Computed values

compound; space group; case; theory; remark; result
monoclinic YAl3N4; Cm, no. 8; Na_i defect, ordered alloy; DD-RSH-CAM; -; "distance between Na and its nearest neighbor N in the +1 charge state 2.30 Å; distance between Na and its nearest neighbor N in the 0 charge state 2.25 Å"
BN; F-43m; Na on B's site; DD-RSH-CAM; this charge state isn't settled; "distance between Na and its nearest neighbor N in the +2 charge state 1.92 Å; Na off-site displacement, q = +2 0.01 Å; distance between Na and its nearest neighbor N in the +1 charge state 1.89 Å; Na off-site displacement, q = +1 0.08 Å; distance between Na and its nearest neighbor N in the 0 charge state 1.87 Å; Na off-site displacement, q = 0 0.16 Å"
wurtzite InN; P63mc; interstitial Na; DD-RSH-CAM; -; distance between Na and its nearest neighbor N in the +1 charge state 2.27 Å
Si2CN4; Aea2; interstitial Na; DD-RSH-CAM; -; "distance between Na and its nearest neighbor N in the +1 charge state 2.41 Å; distance between Na and its nearest neighbor N in the 0 charge state 2.32 Å"
α-trisilicon tetranitride; P31c, no. 159; Na_Si defect, 6c site, 4-fold coordinated by nitrogen, average site–N distance 1.74 Å; hybrid DFT (HSE06); this charge state isn't settled; "distance between Na and its nearest neighbor N in the -3 charge state 2.04 Å; Na off-site displacement, q = -3 0.14 Å"